WNi2 (Immm); HSE06; electronic density of states near the Fermi level (within about 0.2 eV): 0.401 states/eV per atom; ⟨vF⟩: 6.150 10⁵ m/s
Ir₃Si₂ (P-3m1, #164), (11-20) slab, slab thickness = 6.0 Å; LDA; work function: 5.16 eV
PtNiNb₄ (P4mm, #99); MACE-MPA-0 (machine-learned potential); Debye characteristic temperature from elastic data: 341.8 K
Cu₂PdHf₂ (P4/mbm, #127), (1 0 0) slab, slab thickness = 10.2 Å; r2SCAN; surface energy σ: 2.00 J/m2
Pt₃Se₄Te₂ (Cm, #8), free-standing 2D crystal, 1L nanosheet; r2SCAN+D3(BJ) (remark: doubtful); conduction band minimum below the vacuum level: 3.98 eV
TaCs₂Br₆ (Fm-3m, #225), (1 1 0) slab, slab thickness = 15.1 Å; r2SCAN+SOC (remark: doubtful: it includes the strain energy of another functional's geometry); surface energy σ: 0.11 J/m2
AlIn₂La₆ (P-62m, #189), (10-10) slab, slab thickness = 14.6 Å; PBEsol; calculated energy gap: 0.00 eV
HgCd₃Se₂S₂ (Amm2, #38); PBEsol (remark: doubtful: the gap is so narrow that the bands may be inverted); direction-averaged hole mass mh (harmonic mean): 0.077 m_e
Ga₂NiRuLa (P4/nmm, #129), (1 0 0) slab, slab thickness = 4.3 Å; r2SCAN; work function: 3.04 eV
InRh₂Zr₂ (P4/mbm, #127), (1 0 0) slab, slab thickness = 7.5 Å; HSE06; calculated energy gap: 0.00 eV
Au₂PdCo₃Y₆C₃ (C2/m, #12); PET-OMat-S (machine-learned potential); mean atomic volume: 18.1 Å^3/atom
Ru₂MoHf₃ (P4/mmm, #123), (1 1 0) slab, slab thickness = 11.4 Å; optB88-vdW; work function: 4.71 eV